Calculations on Ba8ScCr7F40 in P1 with r2SCAN+U yield a mass density of 4.77 g cm⁻³ and a ΔE vs. competing phases of 5 meV per atom. With DFT-HSE06, we obtain for VS₄I in #15 a calculated bandgap of 0.00 eV. With DFT-r2SCAN, we obtain for LiNbO2 in P63/mmc a formation energy from the elements of -2.62 eV atom⁻¹. Calculations on Ba24RhMo7O48 in P-1 with DFT-r2SCAN yield a K0 of 94 GPa. Calculations on Co₈InB₁₅O₃₂ in #1 with r2SCAN+U yield a highest magnetic moment on any atom of 2.65 μ_B, a Js of 0.00 T and an energy advantage of parallel spin alignment over the best alternative arrangement of -4.7 meV per magnetic atom. With r2SCAN+rVV10, we obtain for Ni₂Ir in #63 a shear modulus G of 116 GPa and a Young's modulus of 301 GPa. Calculations on Cd₃O₂Cl₂ in #14 with r2SCAN+rVV10 yield a magnetic moment per atom of 0.00 μ_B/atom. With DFT-r2SCAN, we obtain for Y3Co4 in Immm a formation energy from the elements of -0.10 eV atom⁻¹.